First-principles data

tetragonal SrIr₂Si₂ (space group #139), (100)-oriented surface, slab thickness = 12.3 Å / LDA / calculated band gap: 0.0 eV
orthorhombic RbSrCl₃ (space group #62) / GGA-PBEsol / shear modulus (Hill average): 8.26 GPa / Young's modulus (Hill average): 21.96 GPa / Poisson's ratio (Hill average): 0.330 / longitudinal speed of sound in a polycrystal: 3.376 km/s / transverse speed of sound in a polycrystal: 1.702 km/s
trigonal CoNi (space group #164) / HSE / calculated band gap: 0.0 eV
Y5S6 (space group C2/m), neutral Y vacancy (site 3 of 3), 33-atom cell / GGA-PBEsol / density of states within about 0.4 eV of the Fermi level: 0.286 states/eV per atom